Calculated properties

Compound & Space group & Case & Functional & Remark & Result \\
\hline
CHCC* → CHC* + C* on Mo(111) & - & - & RPBE//rev-vdW-DF2 & - & activation barrier from the adsorbed reactant 1.06 eV \\
a-SiO$_2$ with an OH site density of 4.1 sites/nm² & - & tetrakis(dimethylamido)hafnium adsorbed on a full inhibitor layer of butyltrihydroxysilane (bound by Si(nBu)(OH)3 + H* → SiC4H11O2* + H2O; 2.8 per nm²), less one molecule per cell,, 1.45 nm² surface unit cell & r2SCAN+rVV10 & a better pose may have been missed; one patch of a glass that a learned potential made; the slab has a lower form & shortest distance from the molecule's N to an inhibitor's Si 1.95 Å; shortest distance from the molecule's Hf to an inhibitor's O 2.22 Å; height of the precursor's Hf above the undisturbed layer's top heavy atom 0.0 Å; net Bader charge of the adsorbed molecule 0.01 e \\
CuAu-I ordered In$_{0.5}$Ga$_{0.5}$As & P-4m2, tetragonal & H interstitial defect adjacent to substitutional C on the As site, In and Ga in alternate (001) planes (the real alloy is mostly random), charge 0, atom: As with 2 Ga at 2.41 to 2.51 Å and 2 In at 2.65 to 2.66 Å, 3.4 Å from the defect & HSE06 ΔSCF on r2SCAN geometries & such values missed their lab check; one k-point can split like atoms by about 0.3 eV & core-level As 3d binding-energy shift (relative to the perfect crystal) 0.22 eV \\
gas-phase dissociative electron attachment e⁻ + InMe2(CF3) → InMe2 + CF3⁻ & - & - & ωB97M-V//ωB97X-D3(BJ) & not checked against measurements & thermochemical threshold energy at 0 K 1.06 eV \\
Si-terminated NbSi$_2$(10-12) surface with one Si atom at 0.4 Å depth replaced by Mo & - & - & rev-vdW-DF2 & - & height of Mo above the clean surface's top atoms -0.11 Å; displacement of Mo from the lattice site 0.53 Å; distance from Mo to the nearest Si 2.50 Å; distance from Mo to the nearest Nb 2.62 Å; Bader charge of Mo -0.03 e; largest displacement of a host atom 1.06 Å \\
Cl_Ti in Al$_3$Ti(110) (Al-terminated, site depth 1.3 Å) & - & Cl moves off-site on relaxation & BEEF-vdW on rescaled rev-vdW-DF2 geometries & the same calculation in rev-vdW-DF2 missed its lab check on pure metals; metastable, as the impurity lies lower away from the site & substitution energy (Cl taken from gaseous HCl minus ½ H2, Ti returned to solid Ti) 1.69 eV; segregation energy (from the like site 4.0 Å deep, negative if this site is favored) -1.62 eV \\
clean (0001) surface of ruthenium versus AlN(0001) with 3/4 ML of NH$_2$ and 1/4 ML of NH$_3$ bound atop the surface Al atoms & - & initial uptake of bis(ethylcyclopentadienyl)ruthenium after the inhibitor butanal (100 Pa; a layer with a one-molecule gap in each cell wherever it stays), precursor partial pressure 10 Pa & transition-state theory on rev-vdW-DF2//r2SCAN+rVV10 (no better than guessing on published processes) & this method missed its lab check on sticking probabilities; first steps on ideal surfaces, not a film's selectivity; this approach missed its lab check on selectivity; uptake on AlN is rough; uptake on Ru(0001) may be too high & log10 of the uptake rate on Ru(0001) over that on AlN (150 °C) 36.9; log10 of the uptake rate on Ru(0001) over that on AlN (250 °C) 30.3; log10 of the uptake rate on Ru(0001) over that on AlN (350 °C) 25.3 \\
Ca and Ta co-doped wurtzite GaN (33.3% and 16.7% of cation sites, respectively) & - & zero external stress, single Ga$_{24}$Ca$_{16}$Ta$_8$N$_{48}$ SQS cell, concerted ferroelectric switching via layered hexagonal geometry & r2SCAN+rVV10 & not checked against measurements & switching barrier 109.9 meV per formula unit; energy of the reversed state relative to the start, with the dopants left in place -15.8 meV per formula unit; spontaneous polarization (half the charge switched along c) 108.0 μC/cm² \\
solution-phase equilibrium [Ba(NH$_3$)(H$_2$O)$_8$]²⁺ ⇌ [Ba(NH$_3$)(OH)(H$_2$O)$_5$]⁺ + H⁺ + 2 H$_2$O (solvent: water) & - & - & PBE0-D3(BJ)/SMD//B3LYP-D4 with 12 explicit outer waters & the same calculation in ωB97M-V/SMD missed its lab check; the method's mean absolute error on like measurements is 2.2 log units & pKa at 25 °C 10.3 \\
amorphous InGaZnO4 (cooled at 3 K/ps) & - & O atom (of a hydroxyl; neighbours Zn at 2.13 Å (which has 4 O), In at 2.20 Å (6 O), In at 2.20 Å (5 O); H at 0.980 Å; 0.98 Å from the defect) at an O vacancy holding two H (charge +2; as one H on metal and a hydroxyl; the missing O was bonded to 2 In and 1 Ga; nearest metals Ga at 1.9 Å, In at 2.0 Å, In at 2.3 Å, Ga at 3.3 Å and Zn at 3.6 Å) & DFT (r2SCAN) & not checked against measurements; a learned potential made the glass; without the cell's charged background, about 0.2 eV higher per unit of positive charge; with the core hole its sign may differ & initial-state O 1s binding-energy shift (relative to its element's mean in the defect-free film) 1.38 eV; initial-state O 1s binding-energy shift (relative to the same atom without the defect) 1.84 eV \\
reaction TaF5(g) + 5/3 NH3(g) → TaN(s) + 1/3 N2(g) + 5 HF(g) & - & - & r2SCAN+rVV10//rev-vdW-DF2 & this method missed its lab check, putting depositions too far uphill & electronic reaction energy 4.43 eV; reaction free energy with each gas at 1 bar (200 °C) 2.73 eV; reaction free energy with each gas at 1 bar (300 °C) 2.42 eV; reaction free energy with each gas at 1 bar (400 °C) 2.10 eV \\
N-substituted 4H-SiC (P63mc, 2.08% of Si atoms replaced, dopant density 1.0×10²¹ cm⁻³) & - & r2SCAN cell dimensions of the dopant-free crystal, periodic neutral dopants, h site 4-fold coordinated by C, local point group 3m, spin-orbit effects excluded & LAK on r2SCAN geometries & not checked against measurements; another form is close in energy, and other methods may prefer it & band velocity relative to the undoped band's (corrected for the array's band folding, conduction band, at the level that one electron per dopant would reach) 0.99; spectral weight kept by the unfolded band (conduction band, at the level that one electron per dopant would reach) 93 %; share of the band on N (conduction band, at the level that one electron per dopant would reach) 3.7 %; share of the band on the replaced atom before doping (conduction band, at the level that one electron per dopant would reach) 1.6 % \\